| compound | symmetry | system | functional | result |
|---|---|---|---|---|
| delta′-Al₃Li | Pm-3m, No. 221 | uniaxially strained by +1.5% along [111] | GGA-PBE | density of states within about 0.2 eV of the Fermi level 0.317 states/eV per atom; mean Fermi velocity 11.86 10⁵ m/s |
| Sc2InAl3N6 | Cm | -4.5% biaxial strain in the (001) plane | GGA-PBEsol | energy relative to the unstrained cell 59.60 meV/atom; mean in-plane stress, positive in tension -19.15 GPa |
| TaReSSe3 | P3m1 | - | PBE+D3(BJ) | net magnetic moment 0.05 μB per atom |
| HfZr5N6 | P-6m2 | +2% biaxial strain in the (10-10) plane | GGA-PBEsol | calculated band gap 0.00 eV |
| In₄Au₂Eu₅ | Pbam, No. 55 | - | PBE+U | formation energy -0.57 eV per atom |
| Be2MgZn2O5 | Cm | +3% biaxial strain in the (001) plane | GGA-PBEsol | calculated smallest direct gap 2.333 eV |
| FeCoPtNi | Pmmm | -0.8% biaxial strain in the (010) plane | EAM (force field) | energy relative to the unstrained cell 0.624 meV/atom; mean in-plane stress, positive in tension -1.089 GPa |
| cubic Laves phase Ir₂Y | - | - | GGA-PBE | density of states within about 0.2 eV of the Fermi level 0.598 states/eV per atom |